Computed values

1. Sn3S2Se4 (Cm), freestanding sheet, 2-layer: LDA cleavage energy 0.2 J/m²
2. Cu2As (P4/nmm), N_i^0 defect, supercell size: 24 atoms: r2SCAN+rVV10 density of states within about 0.4 eV of the Fermi level 0.309 states/eV per atom